Within r2SCAN meta-GGA, cubic Mn$_4$HfSc in F$\bar{4}$3m is found to have a stiffness coefficient c$_{11}$ of 178 GPa, a stiffness coefficient c$_{12}$ of 35.1 GPa and a stiffness coefficient c$_{44}$ of 91.5 GPa.
Within r2SCAN meta-GGA, monoclinic ZnCaGe$_2$O$_6$ in C2/c is found to have a stiffness coefficient c$_{11}$ of 104 GPa, a stiffness coefficient c$_{12}$ of 62.8 GPa, a stiffness coefficient c$_{13}$ of 41.3 GPa, a stiffness coefficient c$_{22}$ of 110 GPa, a stiffness coefficient c$_{23}$ of 68.8 GPa and a stiffness coefficient c$_{33}$ of 213 GPa.
Within r2SCAN meta-GGA, monoclinic Mn$_2$Ca$_{11}$N$_{10}$ in Cm is found to have a stiffness coefficient c$_{44}$ of 23.5 GPa, a stiffness coefficient c$_{55}$ of 20.5 GPa, a stiffness coefficient c$_{66}$ of 29.8 GPa, a stiffness coefficient c$_{15}$ of -8.0 GPa, a stiffness coefficient c$_{25}$ of -4.8 GPa and a stiffness coefficient c$_{35}$ of -3.8 GPa.
cubic GaZnLa$_2$ in Fm$\bar{3}$m was studied in r2SCAN meta-GGA, where its stiffness coefficient c$_{11}$ equals 75.1 GPa, its stiffness coefficient c$_{12}$ equals 40.0 GPa and its stiffness coefficient c$_{44}$ equals 34.1 GPa.
Within r2SCAN+rVV10, triclinic C$_{12}$H$_{14}$Cl$_4$N$_2$O$_2$U in P$\bar{1}$ is found to have a stiffness coefficient c$_{45}$ of 2.8 GPa, a stiffness coefficient c$_{46}$ of -2.9 GPa and a stiffness coefficient c$_{56}$ of -7.3 GPa.
eitelite Na$_2$MgC$_2$O$_6$ was studied in r2SCAN meta-GGA, where its stiffness coefficient c$_{15}$ equals 5.8 GPa.
Within r2SCAN+U, monoclinic Fe$_2$Cs$_7$O$_8$ in P2$_1$/c is found to have a stiffness coefficient c$_{46}$ of 1.5 GPa.
Within r2SCAN meta-GGA, trigonal SnAlLa in P3m1 is found to have a stiffness coefficient c$_{11}$ of 136 GPa, a stiffness coefficient c$_{12}$ of 41.6 GPa, a stiffness coefficient c$_{13}$ of 39.5 GPa, a stiffness coefficient c$_{33}$ of 62.0 GPa, a stiffness coefficient c$_{44}$ of 51.3 GPa and a stiffness coefficient c$_{14}$ of -13.0 GPa.